Q: What does r²SCAN+rVV10 give for C2H6BaN4O5 (space group P21/c)?
A: The electric field gradient V_zz at Ba is -3.99 ×10²¹ V/m², the barium electric field gradient (EFG) asymmetry parameter is 0.96, the magnitude of the Ba quadrupole coupling constant is 22.8 MHz and the highest nuclear quadrupole resonance frequency of barium is 13.0 MHz.

Task: estimate the r²SCAN+U result for magnesium zinc chromium oxide (Mg14ZnCrO16) (space group #47).
Answer: electric field gradient V_zz at Zn -4.13 ×10²¹ V/m², zinc electric field gradient (EFG) asymmetry parameter 0.60, magnitude of the Zn quadrupole coupling constant 12.2 MHz, highest nuclear quadrupole resonance frequency of zinc 3.44 MHz, electric field gradient V_zz at Cr -8.73 ×10²¹ V/m² and chromium electric field gradient (EFG) asymmetry parameter 0.86

Q: What does r²SCAN+rVV10 give for TlNpSe2F (space group #11)?
A: The electric field gradient V_zz at Tl is -2.52 ×10²¹ V/m², the thallium electric field gradient (EFG) asymmetry parameter is 0.84, the electric field gradient V_zz at F is 2.93 ×10²¹ V/m² and the fluorine electric field gradient (EFG) asymmetry parameter is 0.51.

Q: What does r2SCAN give for Pt4Cu intermetallic (space group #166)?
A: The electric field gradient V_zz at Cu is -2.41 ×10²¹ V/m², the copper electric field gradient (EFG) asymmetry parameter is 0.00, the magnitude of the Cu quadrupole coupling constant is 12.8 MHz and the highest nuclear quadrupole resonance frequency of copper is 6.42 MHz.

Task: estimate the r2SCAN result for Cs2Pd(CO3)2 (space group #12).
Answer: electric field gradient V_zz at Cs -3.49 ×10²¹ V/m², cesium electric field gradient (EFG) asymmetry parameter 0.25, magnitude of the Cs quadrupole coupling constant 0.290 MHz, highest nuclear quadrupole resonance frequency of cesium 0.062 MHz, electric field gradient V_zz at C 2.91 ×10²¹ V/m² and carbon electric field gradient (EFG) asymmetry parameter 0.41

Task: estimate the r2SCAN result for cobalt gallium germanide (Co3Ga3Ge) (space group #166).
Answer: electric field gradient V_zz at Co -2.16 ×10²¹ V/m², cobalt electric field gradient (EFG) asymmetry parameter 0.63, magnitude of the Co quadrupole coupling constant 21.9 MHz, highest nuclear quadrupole resonance frequency of cobalt 4.50 MHz, electric field gradient V_zz at Ga 9.24 ×10²¹ V/m² and gallium electric field gradient (EFG) asymmetry parameter 0.35

Task: estimate the r2SCAN result for scandium tungsten ruthenium carbide (Sc2WRuC3) (space group #8).
Answer: electric field gradient V_zz at W -39.9 ×10²¹ V/m², tungsten electric field gradient (EFG) asymmetry parameter 0.28, electric field gradient V_zz at Ru -8.59 ×10²¹ V/m², ruthenium electric field gradient (EFG) asymmetry parameter 0.51, magnitude of the Ru quadrupole coupling constant 95.5 MHz and highest nuclear quadrupole resonance frequency of ruthenium 27.4 MHz

Task: estimate the r²SCAN+rVV10 result for strontium lanthanum telluride (SrLa4Te6) (space group #63).
Answer: electric field gradient V_zz at Sr 5.11 ×10²¹ V/m², strontium electric field gradient (EFG) asymmetry parameter 0.47, magnitude of the Sr quadrupole coupling constant 37.7 MHz and highest nuclear quadrupole resonance frequency of strontium 6.16 MHz

Task: estimate the r2SCAN result for lead uranium oxide (PbUO4) (space group #15).
Answer: electric field gradient V_zz at Pb -27.9 ×10²¹ V/m², lead electric field gradient (EFG) asymmetry parameter 0.29, electric field gradient V_zz at U 21.8 ×10²¹ V/m² and uranium electric field gradient (EFG) asymmetry parameter 0.19

Task: estimate the r2SCAN result for Zr6CO (space group #163).
Answer: electric field gradient V_zz at Zr -10.1 ×10²¹ V/m², zirconium electric field gradient (EFG) asymmetry parameter 0.28, magnitude of the Zr quadrupole coupling constant 43.0 MHz, highest nuclear quadrupole resonance frequency of zirconium 12.7 MHz, electric field gradient V_zz at C -0.25 ×10²¹ V/m² and carbon electric field gradient (EFG) asymmetry parameter 0.00

Q: What does r2SCAN give for SnNb(PO4)3 (space group R3c)?
A: The electric field gradient V_zz at P is -1.99 ×10²¹ V/m² and the phosphorus electric field gradient (EFG) asymmetry parameter is 0.35.

Task: estimate the r2SCAN result for RbNH2SO3 (space group #61).
Answer: electric field gradient V_zz at Rb -1.89 ×10²¹ V/m², rubidium electric field gradient (EFG) asymmetry parameter 0.18, magnitude of the Rb quadrupole coupling constant 6.11 MHz, highest nuclear quadrupole resonance frequency of rubidium 3.07 MHz, electric field gradient V_zz at N -8.59 ×10²¹ V/m² and nitrogen electric field gradient (EFG) asymmetry parameter 0.40